{"compound": "anatase TiO2", "system": "defect pair of a titanium-site vacancy and a hydrogen interstitial, charge -3", "method": "DFT-r2SCAN", "remark": "such values missed their lab check, which had only other elements", "initial-state Ti 2p core-level binding energy shift relative to the pristine crystal for an atom 2.7 Å from the defect center [eV]": -0.57, "initial-state Ti 2p core-level binding energy shift relative to the pristine crystal for an atom 2.8 Å from the defect center [eV]": -0.75, "initial-state Ti 2p core-level binding energy shift relative to the pristine crystal for an atom 3.2 Å from the defect center [eV]": -0.81, "titanium 2p initial-state core-level shift (CLS) in binding energy with respect to the pristine crystal, for the one atom with the lower value among 2 inequivalent types 3.3 Å from the center of the defect [eV]": -0.71, "Ti 2p BE shift vs. defect-free bulk in the initial-state approximation (single atom 3.3 Å from the defect centre, higher-valued of 2 environments at this distance) [eV]": -0.18, "initial-state Ti 2p core-level binding energy shift relative to the pristine crystal for an atom 3.4 Å from the defect center [eV]": -0.45}
{"compound": "tetragonal SrTiO3", "space_group": "I4/mcm", "system": "interstitial H, charge +1", "method": "DFT-r2SCAN", "remark": "such values missed their lab check, which had only other elements", "initial-state Ti 2p core-level binding energy shift relative to the pristine crystal for an atom 2.2 Å from the defect center [eV]": -0.12, "initial-state Ti 2p core-level binding energy shift relative to the pristine crystal for an atom 2.3 Å from the defect center [eV]": -0.11, "Sr 3d binding-energy shift from the defect-free crystal in the initial-state approximation (average of 2 atoms 2.4 Å from the defect center) [eV]": -0.03, "Sr 3d binding-energy shift from the defect-free crystal in the initial-state approximation (average of 2 atoms 3.4 Å from the defect center) [eV]": 0.05}